* rhombohedral PdPtS2 (space group R3m): optB88-vdW lowest optical phonon at the zone centre (negative if imaginary) 119.2 cm⁻¹
* scheelite-type LuVO4 (space group I41/a): PBEsol lowest optical phonon at the zone centre (negative if imaginary) 112.5 cm⁻¹, mean electronic relative permittivity 5.359, long-wavelength refractive index (mean over directions) 2.315, birefringence (extraordinary less ordinary index) -0.123
* trigonal Ga2AlAs3 (space group P3m1), biaxially strained by +3% in the (0001) plane: PET-OMAD-S+D3(BJ) (machine-learned potential) lowest optical phonon at the zone centre (negative if imaginary) 52.23 cm⁻¹
* trigonal ordered Ga0.5Al0.5As (space group P3m1): PET-OMAD-S (machine-learned potential) lowest optical phonon at the zone centre (negative if imaginary) 56.44 cm⁻¹